Crystal	Space group	System	Theory	Remark	Formation enthalpy [eV]
Mg2Au	Pnma	neutral Mg vacancy (site 1 of 2), 24-atom cell, Mg-rich	WC	doubtful: it includes the strain energy of another functional's geometry	1.49
Si2GeSn	Ama2	neutral Sn vacancy, 32-atom cell, from the pure elements	PET-OMat-S (machine-learned potential)	-	0.13
La2NiN2	I4/mmm, No. 139	neutral antisite Ni on the N sublattice, 25-atom supercell, elemental reference states	r2SCAN meta-GGA	-	4.43
Zn7Ga3	P-1	neutral Zn vacancy (site 3 of 4), 30-atom cell, Ga-rich	PET-MAD-S 1.6 (machine-learned potential)	-	0.14
TaCo6Al	P-6m2, No. 187	neutral antisite Ta on the Co sublattice (site 1 of 2), 24-atom supercell, elemental reference states	r2SCAN meta-GGA	-	0.88
Mn2AuS4	Fd-3m, No. 227	neutral antisite Mn on the Au sublattice, 28-atom supercell, elemental reference states	GGA-PBEsol	-	-0.55
Ti5VAu2	P-4m2, No. 115	neutral vacancy on the Au sublattice, 32-atom supercell, elemental reference states	GGA-PBEsol	-	4.51
MgZr6N	P-1, No. 2	neutral Zr interstitial, 24-atom supercell, elemental reference states	GGA-PBEsol	-	2.10
NbWCr2	P4/mmm, No. 123	neutral vacancy on the W sublattice, 32-atom supercell, elemental reference states	GGA-PBEsol	-	4.75
La4InCl5	C2/m, No. 12	neutral vacancy on the Cl sublattice (site 2 of 3), 30-atom supercell, elemental reference states	r²SCAN+SOC	doubtful: it includes the strain energy of another functional's geometry	4.55
Pd5AuIn4	P4/mmm	neutral Pd vacancy (next to 4 Au, 4 In and 6 Pd), 40-atom cell, from the pure elements	GGA-PBEsol	-	0.93
Hf5Ga6	Cmmm	neutral Hf vacancy (site 1 of 3), 44-atom cell, Hf-rich	r2SCAN meta-GGA	-	3.20